Calculated properties

antiperovskite Ca3GeN
functional: LAK
density of states within about 0.4 eV of the Fermi energy: 0.637 states/eV per atom

ZrTaC2 (No. 166), neutral hydrogen interstitial, supercell of 28 atoms
functional: r2SCAN
density of states within about 0.4 eV of the Fermi energy: 0.258 states/eV per atom

TaSi2 (No. 151), neutral hydrogen interstitial, supercell of 27 atoms
functional: PBEsol
density of states within about 0.4 eV of the Fermi energy: 0.296 states/eV per atom

epsilon-HfH2 (No. 139), neutral vacancy on the hydrogen sublattice, supercell of 48 atoms
functional: rSCAN
density of states within about 0.4 eV of the Fermi energy: 0.194 states/eV per atom

TaNbC2 (C2/m)
functional: PBE
density of states within about 0.4 eV of the Fermi energy: 0.348 states/eV per atom

ZrTa2C3 (P-3m1), V substituting for Zr, 1 in 4
functional: PBEsol
density of states within about 0.4 eV of the Fermi energy: 0.343 states/eV per atom

ZrSeTe (No. 156), neutral vacancy on the zirconium sublattice, supercell of 27 atoms
functional: LDA
density of states within about 0.4 eV of the Fermi energy: 0.377 states/eV per atom

ordered Ta0.6Nb0.4C (No. 166), boron on the carbon site (next to 6 Nb), 20% B-doped
functional: PBE
density of states within about 0.4 eV of the Fermi energy: 0.323 states/eV per atom